{"compound": "Bi₄Sb₂Te₉", "space_group": "C2/m", "method": "r2SCAN+D3(BJ)", "harmonic average of the effective mass of holes over crystal directions [mₑ]": 0.183}